LaBiO₄ (C2/c, no. 15) by DFT-r2SCAN => electron Fröhlich parameter αe 1.51, electron polaron binding energy 84 meV, polaron mass for electrons 0.58 mₑ, average LO phonon energy 55 meV